With DFT (LDA), we obtain for the (010) surface of yttrium disulfide (YS₂) in C2/m (film thickness 6.4 Å) an electron affinity of 3.37 eV. With r2SCAN+D3(BJ)-ATM, we obtain for the (112̄0) surface of InAl₃BAs₅ in R3m (film thickness 3.9 Å) an electron affinity of 3.74 eV. Calculations on the (101̄0) surface of magnesium monoxide (MgO) in P6₃mc (film thickness 11.3 Å) with revTPSS yield an electron affinity of 2.82 eV. As measured, MgO (Fm-3m) has an electron affinity of 1.2 eV. With HISS, we obtain for the (010) surface of Tl₂HgSe₂ in Pbam (film thickness 5.7 Å) an electron affinity of 3.55 eV. Calculations on the (010) surface of Al₂Si₂O₇ in P2₁/c (film thickness 14.0 Å) with hybrid DFT (HSE06) yield an electron affinity of 2.95 eV. With TASK, we obtain for an isolated sheet of scandium oxyiodide (ScOI) an electron affinity of 3.30 eV. With hybrid DFT (HSE06), we obtain for the (110) surface of strontium hexafluorogermanate (SrGeF₆) in Fm3̄m (film thickness 14.9 Å) an electron affinity of 2.52 eV. With rSCAN, we obtain for the (11-20) surface of RbCrSe2 in P-3m1 (7.6 Å film) an electron affinity of 3.12 eV.